DFT results

When Cu at the Si position in 3C-SiC (neutral, 3 unpaired electrons, 1e20 defects/cm³) is calculated with r2SCAN + T-matrix and Boltzmann transport (remark: this method missed its lab check; leaves out scattering by the defect's spin or reorientation), the mean phonon-defect scattering rate from the mass change alone (2 THz) is 0.12 ns⁻¹, the mean phonon-defect scattering rate from the mass change alone (3 THz) is 0.72 ns⁻¹, the mean phonon-defect scattering rate from the mass change alone (4 THz) is 3.1 ns⁻¹, the mean phonon-defect scattering rate from the mass change alone (6 THz) is 47 ns⁻¹, the mean phonon-defect scattering rate from the mass change alone (8 THz) is 120 ns⁻¹ and the mean phonon-defect scattering rate from the mass change alone (12 THz) is 46 ns⁻¹.